First-principles data

BaPt2Zn3 (#191); r2SCAN; calculated E_gap: 0.00 eV
KSiF5 (#102); PBE; heat of formation: -3.12 eV per atom
Rb3CrO4 (#121); PBE; largest site-resolved magnetic moment: 0.71 μ_B; saturation magnetization: 0.07 T; unsigned degree of spin polarisation at EF: 100 %; energy advantage of parallel spin alignment over the best alternative arrangement: 1 meV per magnetic atom
Zr2TaB6 (P6/mmm); PBE; heat of formation: -0.91 eV per atom
cobalt arsenide sulfide (#29); PBE; magnetization M: 0.00 μB per atom
barium fluorozirconate (#225); r2SCAN; crystal density: 2.89 g/cc; energy above the convex hull of competing phases: 82 meV/atom; atomization energy per atom: 5.70 eV per atom
cobalt(III) oxyfluoride (#62); r2SCAN+U; heat of formation: -1.59 eV per atom
LiCuThSe3 (#63); HSE06; heat of formation: -1.41 eV per atom
zinc aluminum sulfide (#88); r2SCAN; heat of formation: -1.11 eV per atom
Li4Fe5MoO10 (#2); r2SCAN+U; heat of formation: -1.84 eV per atom
CdMnO3 (#148); r2SCAN+U; crystal density: 6.34 g/cc
CaY2SnO6 (#1); PBE; calculated E_gap: 3.51 eV
AgPbF8 (#2); HSE06; largest site-resolved magnetic moment: 0.46 μ_B; saturation magnetization: 0.00 T; energy advantage of parallel spin alignment over the best alternative arrangement: -2 meV per magnetic atom
Li2Zn3O4 (#115); r2SCAN; heat of formation: -1.74 eV per atom
CdSc2O4 (#227); PBE; calculated lowest direct bandgap: 2.79 eV
Sr2CoO4 (I4/mmm); r2SCAN; largest site-resolved magnetic moment: 1.88 μ_B; saturation magnetization: 0.26 T; unsigned degree of spin polarisation at EF: 29 %
Rb2CrTiCl6 (#15); r2SCAN+U+rVV10; heat of formation: -1.91 eV per atom
Rb2Pd3Se4 (#70); r2SCAN+rVV10; magnetization M: 0.00 μB per atom
calcium dioxide (#33); r2SCAN; magnetization M: 0.00 μB per atom
RaAg2SnTe4 (#20); HSE06; calculated lowest direct bandgap: 0.86 eV
Ba2FeO3 (Immm); r2SCAN+U; calculated lowest direct bandgap: 1.68 eV
TaN2H (#62); HSE06; calculated lowest direct bandgap: 2.41 eV
TaV4Mn5 (#139); r2SCAN; cell volume per atom: 13.5 Å^3/atom
BaAg2SiS4 (#121); HSE06; cell volume per atom: 23.3 Å^3/atom
Cu4ThO8 (#139); r2SCAN; cell volume per atom: 15.3 Å^3/atom
Mg2WTe2Cl4 (#160); HSE06; calculated lowest direct bandgap: 1.35 eV
BaCuS2 (#64); r2SCAN; magnetization M: 0.00 μB per atom
AgMnCl3 (#36); r2SCAN+rVV10; crystal density: 3.90 g/cc; energy above the convex hull of competing phases: 68 meV/atom; atomization energy per atom: 3.32 eV per atom
diboron trioxide (#9); r2SCAN; heat of formation: -2.46 eV per atom; vs measured: B2O3 (hexagonal, P3121): formation enthalpy -1272 kJ/mol
MnNbF6 (#2); r2SCAN; heat of formation: -3.12 eV per atom
CaRh3B2 (#191); r2SCAN; magnetization M: 0.00 μB per atom
CsNa2Pb2Cl7 (#139); HSE06, on r2SCAN's cells; dE_g/dP (HSE06): -147.7 meV per GPa; HSE06 band gap volume deformation potential: 3.26 eV